First-principles data

Compound, Space group, Case, Functional, Remark, Result
SiC, P63mc, "Pb on Si's site at the stacking fault (4,1) on (0001), 4H polytype, Zhdanov numbers counted towards the Si face, charge 0", PBEsol on rescaled r2SCAN geometries (VASP), not checked against measurements, "segregation energy (on the site nearest the fault plane, negative if bound, from the bulk's hexagonal site) 0.045 eV; segregation energy (on the lowest site near the fault, negative if bound, from the bulk's hexagonal site) -0.002 eV"
molybdenum (Mo), "Im-3m, no. 229", Pt on Mo's site at the top of the slip by 1/2[1-11] on (110), RPBE on r2SCAN geometries, not checked against measurements, "segregation energy (on the site nearest the fault plane, negative if bound) -0.915 eV"
elemental ruthenium (Ru), "P63/mmc, no. 194", Ca on Ru's site at the coherent twin boundary on (10-11), RPBE on r2SCAN geometries, not checked against measurements, "segregation energy (on the tighter site in the fault plane, negative if bound) 0.208 eV; segregation energy (on the lowest site near the fault, negative if bound) -0.592 eV"
boron nitride (BN), "F-43m, no. 216", "Ge on B's site at the coherent twin boundary on (111), a rotation twin, charge +1", PBEsol on r2SCAN geometries, not checked against measurements, "segregation energy (on the site nearest the fault plane, negative if bound, from the side of the polar fault on which the guest's energy is lower) -0.097 eV; segregation energy (on the lowest site near the fault, negative if bound, from the side of the polar fault on which the guest's energy is lower) -0.129 eV"
aluminium arsenide (AlAs), "F-43m, no. 216", "In on Al's site at the antiphase boundary on (110), after sliding sideways from the ideal structure, charge 0", HSE06 on r2SCAN geometries, not checked against measurements; the reference site may not be converged, "segregation energy (on the site nearest the fault plane, negative if bound) -0.252 eV"
zinc monoxide (ZnO), "P63mc, no. 186", "Br on O's site at the prismatic stacking fault on (11-20), with a shift of 1/2[1-101], charge +1", r2SCAN, not checked against measurements, "segregation energy (on the site nearest the fault plane, negative if bound) -0.453 eV"
Pt, Fm-3m, Sn on Pt's site at the intrinsic stacking fault on (111), RPBE on r2SCAN geometries, not checked against measurements, "segregation energy (on the site nearest the fault plane, negative if bound) -0.136 eV"
RuAl, Pm-3m, Pd on Ru's site at the top of the slip by [001] on (110), PBEsol on r2SCAN geometries, "not checked against measurements; the reference site may not be converged; the straight path's top, though a path that relaxes sideways is lower", "segregation energy (on the site nearest the fault plane, negative if bound) 0.046 eV; segregation energy (on the lowest site near the fault, negative if bound) -0.012 eV"
AlSb, F-43m, "Y on Al's site at the intrinsic stacking fault on (111), charge 0", r2SCAN (VASP), not checked against measurements, "segregation energy (on the site nearest the fault plane, negative if bound) -0.133 eV; change in the fault energy per 1% of sites (of the Al sites, estimated for a dilute random solution) -1.9 mJ/m²"
elemental rhodium (Rh), "Fm-3m, no. 225", Nb on Rh's site at the coherent twin boundary on (111), RPBE on r2SCAN geometries, not checked against measurements, "segregation energy (on the site nearest the fault plane, negative if bound) -0.053 eV; segregation energy (on the lowest site near the fault, negative if bound) -0.108 eV"
aluminium nitride (AlN), "P63mc, no. 186", "As on N's site at the prismatic stacking fault on (11-20), with a shift of 1/2[1-101], charge 0", HSE06 on r2SCAN geometries, not checked against measurements, "segregation energy (on the site nearest the fault plane, negative if bound) -0.762 eV"
indium monophosphide (InP), "F-43m, no. 216", "S on P's site at the coherent twin boundary on (111), a rotation twin, charge +1", r2SCAN (VASP), not checked against measurements; uncertain by about 0.005 eV from the potential step across the fault, "segregation energy (on the site nearest the fault plane, negative if bound, from the side of the polar fault on which the guest's energy is lower) -0.011 eV"
Cu, Fm-3m, Sb on Cu's site at the extrinsic stacking fault on (111), r2SCAN, not checked against measurements, "segregation energy (on the site nearest the fault plane, negative if bound) -0.137 eV"
germanium (Ge), "Fd-3m, no. 227", "interstitial Ag at the extrinsic stacking fault on (111), charge +1", HSE06 on r2SCAN geometries (VASP), not checked against measurements, "segregation energy (on the lowest site in or beside the fault, negative if bound) -0.230 eV"
scandium trialuminide (Al3Sc), "Pm-3m, no. 221", "W on Al's site at the superlattice intrinsic stacking fault on (111), with a shift of 1/3[-1-12]", PBEsol on r2SCAN geometries, not checked against measurements, "segregation energy (on the site nearest the fault plane, negative if bound) -0.208 eV"
gallium mononitride (GaN), "P63mc, no. 186", "Te on N's site at the inversion domain boundary of the type IDB* on (10-10), charge +1", PBEsol on r2SCAN geometries, not checked against measurements, "segregation energy (on the site nearest the fault plane, negative if bound) 0.088 eV; segregation energy (on the lowest site near the fault, negative if bound) -0.096 eV"
aluminium (Al), "Fm-3m, no. 225", La on Al's site at the intrinsic stacking fault on (111), RPBE on rescaled r2SCAN geometries (VASP), not checked against measurements, "segregation energy (on the site nearest the fault plane, negative if bound) -0.417 eV"
aluminum monophosphide (AlP), "F-43m, no. 216", "Sn on Al's site at the intrinsic stacking fault on (111), charge +1", PBEsol on rescaled r2SCAN geometries (VASP), not checked against measurements; uncertain by about 0.005 eV from the potential step across the fault, "segregation energy (on the site nearest the fault plane, negative if bound, from the side of the polar fault on which the guest's energy is lower) 0.042 eV; segregation energy (on the lowest site near the fault, negative if bound, from the side of the polar fault on which the guest's energy is lower) 0.023 eV"
Ag, Fm-3m, interstitial O at the intrinsic stacking fault on (111), RPBE on rescaled r2SCAN geometries (VASP), not checked against measurements, "segregation energy (on the lowest site in the fault, negative if bound) -0.142 eV"
zinc telluride (ZnTe), "F-43m, no. 216", "Co on Zn's site at the intrinsic stacking fault on (111), charge 0", PBEsol on r2SCAN geometries, not checked against measurements, "segregation energy (on the site nearest the fault plane, negative if bound) 0.039 eV; segregation energy (on the lowest site near the fault, negative if bound) 0.010 eV"
moly disilicide (MoSi2), "I4/mmm, no. 139", "Pt on Mo's site at the stacking fault on (110), with a shift of 1/4[1-11]", r2SCAN, not checked against measurements, "segregation energy (on the site nearest the fault plane, negative if bound) 0.400 eV; segregation energy (on the lowest site near the fault, negative if bound) -0.113 eV"
columbium (Nb), "Im-3m, no. 229", "V on Nb's site at the coherent twin boundary on (112), after sliding sideways from the ideal structure", PBEsol on r2SCAN geometries, not checked against measurements; the reference site may not be converged; this method finds another magnetic state, "segregation energy (on the site nearest the fault plane, negative if bound) -0.040 eV"
indium monoarsenide (InAs), "F-43m, no. 216", "Zn on In's site at the intrinsic stacking fault on (111), charge -1", PBEsol on rescaled r2SCAN geometries (VASP), not checked against measurements; uncertain by about 0.005 eV from the potential step across the fault, "segregation energy (on the site nearest the fault plane, negative if bound, from the side of the polar fault on which the guest's energy is lower) 0.044 eV; segregation energy (on the lowest site near the fault, negative if bound, from the side of the polar fault on which the guest's energy is lower) 0.022 eV"
single S-for-Ir substitution 0.8 Å under the terminating Si plane of IrSi(011), -, "axes b < a < c, S relaxes off the site", r2SCAN+rVV10 on rescaled rev-vdW-DF2 geometries, "the same calculation in rev-vdW-DF2 missed its lab check on pure metals; reference state: a whole plane shifted sideways, so it may depend on the slab's size", "segregation energy (from the like site 3.5 Å deep, negative if this site is favored) -1.80 eV"